DFT results

At the r2SCAN+rVV10 level, ethanethiol on the bare InAs(110) surface (molecular adsorption, coverage 0.64 nm⁻²) shows a shortest bond from adsorbate S to surface In of 2.75 Å and a maximum change in S–H bond length upon adsorption of 0.010 Å.